DFT results

Q: What does LDA give for ordered AgAlS0.5Se1.5 (C2, #5) (+2.4% uniaxial strain along [100])?
A: The calculated band gap is 1.20 eV.

Task: estimate the SG4 result for Ga7P2As4Sb (R3m, #160) (remark: doubtful: it includes the strain energy of another functional's geometry).
Answer: formation energy -0.24 eV per atom

Q: What does PBE0-1/3 give for CsNa2As (Fm-3m)?
A: The calculated smallest direct gap is 2.260 eV.

Q: What does EAM (force field) give for Mg3Pd6Ag2Au (C2/m) (remark: doubtful: it relaxed to a cell whose proportions differ from the given one's by over 8%)?
A: The volume is 16.6 Å³ per atom.

Q: What does BEEF-vdW give for NiCo3AgNb (R3m, #160)?
A: The net magnetic moment is 0.51 μB per atom.

Task: estimate the r2SCAN result for cubic NbBaO3.
Answer: lowest optical phonon at the zone centre (negative if imaginary) 136.0 cm⁻¹

Task: estimate the PBE0+SOC result for VGaO4 (I4_1/amd, #141) (at 6 GPa).
Answer: calculated band gap 4.91 eV

Q: What does r2SCAN give for Y3N2 (R-3m, #166) (on the lattice of Sc3N2) (remark: doubtful: a control may not isolate what it is meant to, or may not be quite as described)?
A: The Drude plasma energy (mean over directions) is 3.078 eV, the Drude plasma energy (in the basal plane) is 3.283 eV, the Drude plasma energy (along c) is 2.619 eV, the resistivity times mean free path, ρλ (mean over directions) is 15.55 10⁻¹⁶ Ω m², the resistivity times mean free path, ρλ (in the basal plane) is 13.55 10⁻¹⁶ Ω m² and the resistivity times mean free path, ρλ (along c) is 22.09 10⁻¹⁶ Ω m².

Task: estimate the PBEsol result for Cs2AlH5 (P4/mmm).
Answer: formation energy -0.29 eV per atom

Q: What does HSE06 give for Co2MnMg (P4/mmm, #123) (-0.75% biaxial strain in the (001) plane) (remark: doubtful: it relaxed to a cell whose proportions differ from the given one's by over 8%)?
A: The calculated band gap is 0.00 eV.

Task: estimate the r2SCAN result for CdAsP (C2, #5).
Answer: mean distance from the As site to its 4 nearest neighbours 2.561 Å

Q: What does SCAN give for NiCu2Al3 (Cmmm) (remark: doubtful: it includes the strain energy of another functional's geometry)?
A: The formation energy is -0.48 eV per atom.

Task: estimate the r2SCAN result for CuGe2P3 (Imm2, #44).
Answer: density 4.371 g/cm³, mean distance to the nearest neighbour 2.269 Å, lattice constant a 3.782 Å, lattice constant b 11.30 Å, lattice constant c 5.365 Å and mean distance from the Ge site to its 4 nearest neighbours 2.348 Å
Experimentally, CuGe2P3 (phase not stated) has a density of 4.318 g/cm³.

Q: What does AM05 give for MgCa3O (Pm-3m, #221)?
A: The lowest optical phonon at the zone centre (negative if imaginary) is 154.6 cm⁻¹.

Task: estimate the PBEsol result for BaFeZnF6 (P312).
Answer: largest spin moment on one atom 3.518 μB

Q: What does r2SCAN give for PbHgCuLiTe4 (I-4, #82)?
A: The density is 6.316 g/cm³, the mean distance to the nearest neighbour is 2.668 Å, the lattice constant a is 6.463 Å, the lattice constant c is 12.45 Å, the mean distance from Cu to its 4 nearest neighbours is 2.564 Å and the mean distance from Li to its 4 nearest neighbours is 2.750 Å.

Task: estimate the r2SCAN result for wulfenite (MoPbO4) (I4_1/a, #88) (at 12 GPa).
Answer: lattice constant a 5.289 Å, lattice constant c 11.34 Å, density 7.685 g/cm³, mean distance to the nearest neighbour 1.888 Å, shortest distance from Pb to its first shell of neighbours 2.484 Å and longest distance from Pb to its first shell of neighbours 2.509 Å
In the lab, MoPbO4 (wulfenite, I41/a) at ambient pressure shows a = 5.435, c = 12.11 Å. In the lab, MoPbO4 (wulfenite, tetragonal, I41/a) at ambient pressure shows a density of 6.816 g/cm³ (X-ray).

Task: estimate the r2SCAN result for ZrAgKF6 (P312, #149) (at 10 GPa).
Answer: volume 14.3 Å³ per atom

Q: What does SevenNet-l3i5+D3(BJ) (machine-learned potential) give for HfP2O6F2 (P-3m1, #164) (remark: without LO-TO splitting)?
A: The highest zone-center phonon frequency is 1123 cm⁻¹.

Task: estimate the SevenNet-0+D3(BJ) (machine-learned potential) result for ZnGaScO4 (R3m, #160) (-0.75% biaxial strain in the (0001) plane).
Answer: energy relative to the unstrained cell 1.121 meV/atom and mean in-plane stress, positive in tension -2.132 GPa

Task: estimate the PBEsol result for ordered Ba0.5Sr0.5SnSe3 (Amm2, #38).
Answer: bulk modulus 55 GPa

Task: estimate the CAM-B3LYP result for TlNa2KBrCl3 (Pm, #6) (-1.5% biaxial strain in the (001) plane).
Answer: volume 28.2 Å³ per atom

Task: estimate the SevenNet-0 (machine-learned potential) result for Cu6Pt3Ni2Co (C2/m, #12).
Answer: volume 12.9 Å³ per atom

Task: estimate the r2SCAN result for Si (Ia-3, #206) (+1.5% biaxial strain in the (110) plane).
Answer: energy relative to the unstrained cell 5.388 meV/atom and mean in-plane stress, positive in tension 3.115 GPa